Calculated properties

reaction in which peracetic acid oxidizes the Ge–Sn bond of the GeSn model cluster GeF₃–SnH₃ in water, 3 further explicit waters, etchant at 1 mol/L, multistep oxidation by PBE0-D3(BJ)/SMD//B3LYP-D4 (remark: this method missed its lab check) → Gibbs free energy barrier at 25 °C (largest rise from the reactants or any preceding minimum, including off-path minima) 83.0 kJ/mol, per-bond log10 TST rate (rate in s⁻¹) for 1 M etchant at T = 25 °C -1.7
Si–N bond scission by aqueous HF/CH3COOH in the SiN_x model cluster Si(NH₂)₃-NHSiH₃, 3 further explicit waters, etchant at 1 mol/L, its parts already together, an alternative to the lowest path found, associative path by LC-ωPBE-D3(BJ)/SMD//B3LYP-D4 (remark: this method missed its lab check; ωB97M-V's Si-N barriers are far below those from measured etch rates) → Gibbs free energy barrier at 25 °C (largest rise from the reactants or any preceding minimum) 58.0 kJ/mol
aqueous cleavage of the Si-O bond of Si(OPO(OH)2)(OSiH3)2-OSiH3 (a cluster model of SiO2) by water (helped by H3PO4), 3 further explicit waters, etchant at 1 mol/L, an alternative to the lowest path found, associative path by LC-ωPBE-D3(BJ)/SMD//B3LYP-D4 (remark: this method missed its lab check) → Gibbs free energy barrier at 25 °C (largest rise from the reactants or any preceding minimum) 47.5 kJ/mol
hydrolytic cleavage of the silicon–nitrogen bond of the SiCN model compound Si(NH₂)₃-NHSi(CH₃)₃ by H2O in an aqueous medium, 3 further explicit waters, in pure water, associative path by ωB97M-V/SMD//B3LYP-D4 (remark: this method missed its lab check; ωB97M-V's Si-N barriers are far below those from measured etch rates) → Gibbs free energy barrier at 25 °C (largest rise from the reactants or any preceding minimum) 78.3 kJ/mol, log10 of the pseudo-first-order Eyring rate constant per bond in s⁻¹ at 25 °C in pure water -0.9
the aqueous cleavage of the Ga-As bond of Ga(OH)2(H2O)-AsH2 (a cluster model of GaAs) by OH⁻, no further explicit waters, etchant at 1 mol/L, hydrolysis by DLPNO-CCSD(T)/CBS//B3LYP-D4 plus ωB97M-V/SMD solvation (remark: this method missed its lab check; the metal has fewer neighbors than in many solids, so may react far more easily than its film; the metal may hold too few waters; with so few waters the separated reactants lie too high, so the etchant seems too reactive; ωB97M-V's barriers on metals are below measured ones) → Gibbs free energy barrier at 25 °C (largest rise from the reactants or any preceding minimum) 92.9 kJ/mol, per-bond log10 TST rate (rate in s⁻¹) for 1 M etchant at T = 25 °C -3.5
acid hydrolysis of the Si–Cl bond in SiH₃-Cl by aqueous H₃O⁺, 3 further explicit waters, etchant at 1 mol/L, associative path by PBE0-D3(BJ)/SMD//B3LYP-D4 (remark: this method missed its lab check; probably too high, as the hydronium must stay beside the bond) → Gibbs free energy barrier at 25 °C (largest rise from the reactants or any preceding minimum) 60.3 kJ/mol, per-bond log10 TST rate (rate in s⁻¹) for 1 M etchant at T = 25 °C 2.2
Si–N bond cleavage by F⁻ in the silicon nitride cluster model Si(OH)₃-NH₂ in aqueous solution, no further explicit waters, etchant at 1 mol/L, associative path by ωB97M-V/C-PCM//B3LYP-D4 (remark: this method missed its lab check; with so few waters the separated reactants lie too high, so the etchant seems too reactive; ωB97M-V's Si-N barriers are far below those from measured etch rates) → Gibbs free energy barrier at 25 °C (largest rise from the reactants or any preceding minimum) 72.1 kJ/mol, per-bond log10 TST rate (rate in s⁻¹) for 1 M etchant at T = 25 °C 0.2
Ge–Ge oxidation in Ge(GeH₃)(OH)₂–GeH₃ (Ge cluster model) by CH3CO3H(aq), 3 further explicit waters, etchant at 1 mol/L, multistep oxidation by ωB97M-V/SMD//B3LYP-D4 (remark: this method missed its lab check; ωB97M-V's barriers for Ge and SiGe are far above those from measured etch rates) → Gibbs free energy barrier at 25 °C (largest rise from the reactants or any preceding minimum) 116.1 kJ/mol, per-bond log10 TST rate (rate in s⁻¹) for 1 M etchant at T = 25 °C -7.6, Eyring log(k2/M⁻¹ s⁻¹) per bond at 25 °C and infinite dilution -7.6
Si–Ge oxidation by HO₂⁻(aq) in SiGe modeled as the Si(GeH₃)₃-GeH₃ cluster, 3 further explicit waters, etchant at 1 mol/L, multistep oxidation by LC-ωPBE-D3(BJ)/SMD//B3LYP-D4 (remark: this method missed its lab check; ωB97M-V's barriers for Ge and SiGe are far above those from measured etch rates) → Gibbs free energy barrier at 25 °C (largest rise from the reactants or any preceding minimum) 103.1 kJ/mol, per-bond log10 TST rate (rate in s⁻¹) for 1 M etchant at T = 25 °C -5.3
breaking of the Si-Sn bond in a cluster model of SiGeSn, SiF₃-SnH₃, on reaction with HF₂⁻ in the aqueous phase, 3 further explicit waters, etchant at 1 mol/L, an alternative to the lowest path found, associative path by ωB97M-V/C-PCM//B3LYP-D4 (remark: this method missed its lab check; rough, as a constrained structure stands in for a saddle) → Gibbs free energy barrier at 25 °C (largest rise from the reactants or any preceding minimum) 30.0 kJ/mol
Ga–As bond cleavage in GaCl₂(H₂O)-AsH₂ (a cluster model of GaAs) by H₃PO₄ in aqueous solution, 3 further explicit waters, etchant at 1 mol/L, an alternative to the lowest path found, a path on which the metal first binds the new group by LC-ωPBE-D3(BJ)/SMD//B3LYP-D4 (remark: this method missed its lab check; the metal has fewer neighbors than in many solids, so may react far more easily than its film; the metal may hold too few waters; ωB97M-V's barriers on metals are below measured ones) → Gibbs free energy barrier at 25 °C (largest rise from the reactants or any preceding minimum) 44.0 kJ/mol
the aqueous cleavage of the Si-N bond of Si(NH2)3-N(SiH3)2 (a cluster model of silicon nitride) by HF, 3 further explicit waters, etchant at 1 mol/L, associative path by ωB97M-V/C-PCM//B3LYP-D4 (remark: this method missed its lab check; probably overstates the barrier, as another protonated group would leave first; ωB97M-V's Si-N barriers are far below those from measured etch rates) → Gibbs free energy barrier at 25 °C (largest rise from the reactants or any preceding minimum, including off-path minima) 77.1 kJ/mol, per-bond log10 TST rate (rate in s⁻¹) for 1 M etchant at T = 25 °C -0.7